Simulation summary

GaCoSc2Se (P4/nmm, No. 129) by r²SCAN → states at the Fermi level 0.45 per eV per atom
CuPt3Ca2As4 (P-4m2, No. 115) by r²SCAN → states at the Fermi level 0.25 per eV per atom
ZnPt12Co3 (P4/mmm, No. 123) by r²SCAN → states at the Fermi level 0.81 per eV per atom
Pt6CuIn (P4/mmm) by r²SCAN → states at the Fermi level 0.98 per eV per atom
Zn2MgCa2 (Cmmm, No. 65) by r²SCAN → states at the Fermi level 0.60 per eV per atom
Pt9CuGa2 (P4/mmm) by r²SCAN → states at the Fermi level 0.91 per eV per atom
Au3Ge2 (P-1, No. 2) by r²SCAN → states at the Fermi level 0.30 per eV per atom
Pt2RhNi2W (Pmc21, No. 26) by r²SCAN → states at the Fermi level 0.83 per eV per atom
RbPtWO6 (Imma) by r²SCAN → states at the Fermi level 0.29 per eV per atom
Zn4LaCa3 (P4/mmm, No. 123) by r²SCAN → states at the Fermi level 0.63 per eV per atom
Hf2ZrFeCu2Al3 (Amm2) by r²SCAN → states at the Fermi level 0.69 per eV per atom
Pd2Ru2La3Ge4 (Immm, No. 71) by r²SCAN → states at the Fermi level 0.55 per eV per atom
Sn3AlBa2 (Cm, No. 8) by r²SCAN → states at the Fermi level 0.44 per eV per atom
monoclinic Mn7PrO12 by r2SCAN+U → states at the Fermi level 0.14 per eV per atom
HfU2Tl2Te6 (C2/m, No. 12) by r2SCAN+rVV10 → states at the Fermi level 0.045 per eV per atom
SnAu5Ag4 (P4/mmm, No. 123) by r²SCAN → states at the Fermi level 0.28 per eV per atom